A neutral vacant Sn site (Va$_\text{Sn}$) (next to 6 As) in trigonal Sn$_2$AsTe (P$\bar{3}$m1) (36 atoms per supercell) was studied in HSE12, where its DOS within ~0.4 eV of E$_F$ equals 0.366 states/eV per atom.
Within r²SCAN, Sc5Te3 (P63/mcm) is found to have a DOS within ~0.4 eV of E$_F$ of 0.805 states/eV per atom.
A Sb-for-Bi substitution (Sb$_\text{Bi}$) in tetragonal Pd$_5$ZnBi (P4/mmm) (1 in every 4 substituted) was studied in HSE06, where its DOS within ~0.4 eV of E$_F$ equals 0.294 states/eV per atom.
Within PBEsol, a Ca-for-Ga substitution (Ca$_\text{Ga}$) in B2 CoGa (Pm$\bar{3}$m) (doped with 6.25% calcium) is found to have a DOS within ~0.4 eV of E$_F$ of 0.566 states/eV per atom.
rhombohedral Sc$_4$Pt$_2$AgCu (R$\bar{3}$m) was studied in BEEF-vdW, where its DOS within ~0.4 eV of E$_F$ equals 0.753 states/eV per atom.
A Ru-for-Zr substitution (Ru$_\text{Zr}$) in rock-salt zirconium(III) nitride (Fm$\bar{3}$m) (doped with 3.7% ruthenium) was studied in mBEEF, where its DOS within ~0.4 eV of E$_F$ equals 0.321 states/eV per atom.
monoclinic Mg$_2$TeS$_5$ (C2/c) was studied in revTPSS, where its DOS within ~0.4 eV of E$_F$ equals 0.165 states/eV per atom.
Within MS2, tetragonal Hf$_2$ZrAuN (P4/mmm) is found to have a DOS within ~0.4 eV of E$_F$ of 0.583 states/eV per atom.
Within HSE06, a neutral Pt-on-Cm antisite in CmPt2 (Fd-3m) (24-atom cell) is found to have a DOS within ~0.4 eV of E$_F$ of 0.433 states/eV per atom, a spin polarisation near the Fermi level of -1.78 %, a total spin moment m$_s$ of the cell of 49.11 μ_B and a largest single-site spin moment (m$_{max}$) of 6.906 μ_B.
Within r²SCAN, a Ni-for-Cu substitution (Ni$_\text{Cu}$) (site 4 of 4) in trigonal CoCu (P3m1) (doped with 25% nickel) is found to have a DOS within ~0.4 eV of E$_F$ of 0.685 states/eV per atom, a spin polarisation near the Fermi level of -54.56 %, a total spin moment m$_s$ of the cell of 7.611 μ_B and a largest single-site spin moment (m$_{max}$) of 1.922 μ_B.
Zn substituting for Pt in RuRh2Pt (I4/mmm) (12.5% Zn) was studied in HSE06, where its DOS within ~0.4 eV of E$_F$ equals 0.769 states/eV per atom.
Ti5NbAl6 (Immm) was studied in HISS, where its DOS within ~0.4 eV of E$_F$ equals 0.461 states/eV per atom.